| compound | space group | system | theory | remark | result | measured |
|---|---|---|---|---|---|---|
| Ca2SiO4 | Fddd | - | PBEsol | - | lowest zone-center optical phonon frequency (negative if imaginary) 112.6 cm^-1; direction-averaged optical dielectric constant 3.161; directionally averaged long-wavelength refractive index 1.778 | Ca2SiO4 (larnite): refractive index = 1.715 (at 589 nm, single tabulated value) |
| sodium azide | P4/mmm | - | PBEsol | - | formation enthalpy -0.1 eV atom⁻¹ | NaN3 (R-3m): formation enthalpy = 21.25 kJ/mol (298 K) |
| Ag1 Mg2 Zn3 | R-3m | - | r²SCAN | - | volume per atom 17 A^3/atom | - |
| GaAl2P2Sb | I-4m2 | +2% biaxial strain in the (001) plane | r²SCAN | without LO-TO splitting | highest phonon wavenumber at q = 0 (without LO–TO splitting) 408 cm^-1 | - |
| Mg1 P1 Zn1 | C2/m | - | r²SCAN | without LO-TO splitting | highest phonon wavenumber at q = 0 (without LO–TO splitting) 339 cm^-1 | - |
| tin(II) sulfide | Cmc21 | (001) biaxial strain, ε∥ = -4.5%, ε⊥ = 0 | r2SCAN+rVV10 | - | average nearest-neighbour interatomic distance 2.587 angstrom; minimum first-shell distance around S 2.587 angstrom; maximum first-shell S–neighbour separation r_max 2.621 angstrom | - |
| F4 Ni1 Zn1 | I-4 | - | PET-OMat-S (machine-learned potential) | without LO-TO splitting | highest phonon wavenumber at q = 0 (without LO–TO splitting) 521 cm^-1 | - |
| ScZn2BiO6 | R3 | - | LDA | - | electron band mass 0.31 m0 | - |
| ScZrAl | P4/nmm | - | LDA | - | volume per atom 20 A^3/atom | - |
| Au1 Mg1 Sr2 | Amm2 | - | PET-OMat-S (machine-learned potential) | - | lowest zone-center optical phonon frequency (negative if imaginary) 53.12 cm^-1 | - |
| Ca2 O3 Sr1 | P-3m1 | - | PBEsol | - | elastic modulus C13 61.91 GPa; elastic modulus C33 200.1 GPa; elastic modulus C44 74.91 GPa; Poisson's ratio (Hill) 0.229; longitudinal sound speed in the polycrystalline material 7.031 km/s; vt (polycrystal) 4.171 km/s | - |
| Al5 Ga2 P4 Sb3 | R3m | (11-20) biaxial strain, ε = +4.5% | r²SCAN | - | lowest zone-center optical phonon frequency (negative if imaginary) 36.64 cm^-1 | - |